Computed values

| crystal | symmetry | method | absorption cross section per unit volume of a small sphere in water from 400 to 700 nm [μm²/μm³] | absorption cross section per unit volume of a small sphere in water from 700 to 1350 nm [μm²/μm³] |
|---|---|---|---|---|
| In2ZnSc | Ama2 | r2SCAN meta-GGA | 14 | 3.3 |
| Zr2PdS4 | Fd-3m | r2SCAN meta-GGA | 18 | 4.6 |